Simulation summary

HSE06 gives the (001) B₄BaPt₄ surface (I4/m, no. 87) (3.5-Å-thick slab) a computed band gap of 0.0 eV.